According to r²SCAN with HSE06 band edges, the Ni2In/CdZnTe2(110) metal-semiconductor junction (remark: this method failed its lab check) has a Schottky barrier Φn of 0.71 eV and a Schottky barrier Φp of 0.77 eV.
According to r²SCAN+rVV10 with HSE06 band edges, P63/m Ba4Ta2O9(0001) on F-43m GaN(111)A has a hole barrier from Ba4Ta2O9 into GaN of -2.82 eV and an electron barrier from GaN into Ba4Ta2O9 of -0.23 eV.
According to HSE06, a film of tetragonal ZnSnP2(100) on tetragonal AlInP2(001) [zincblende (100)], coincidence cell 3 (remark: not checked against measurements) has a hole barrier from ZnSnP2 into AlInP2 of 0.31 eV and an electron barrier from AlInP2 into ZnSnP2 of -0.15 eV.
According to r²SCAN+rVV10, rhombohedral InSe(0001)/cubic BAs(111)B has a work of separation of 0.23 J/m2 and a d_min (film–substrate) of 3.63 Å.
According to r²SCAN with HSE06 band edges, the TiCu2Al/Si(110) metal-semiconductor junction (remark: this method failed its lab check) has a Schottky barrier Φn of 0.39 eV and a Schottky barrier Φp of 0.73 eV.
According to r²SCAN+rVV10, Zr(0001) on LaScO3(100) (orthorhombic perovskite structure) (remark: this method failed a lab check: a work of adhesion's change between two substrates) has a work of separation of 2.09 J/m2, an interfacial work of adhesion (bounded above by 2γ of the metal) of 2.09 J/m2 and a Young's contact angle of 86 °.
According to r²SCAN+rVV10 with HSE06 band edges, a film of monoclinic TiS3(001) on rock-salt KH(110) has a hole barrier from TiS3 into KH of -0.13 eV and an electron barrier from KH into TiS3 of -3.55 eV.
At the r²SCAN with HSE06 band edges level, the RuO2/ZnSe(001) metal-semiconductor junction (remark: this method failed a lab check: a barrier's change between two contacts on one III–V crystal; this method failed a lab check: a barrier's change between two nitrides or other such compounds on Si or Ge) shows a Schottky barrier Φn of 1.92 eV and a Schottky barrier Φp of 0.37 eV.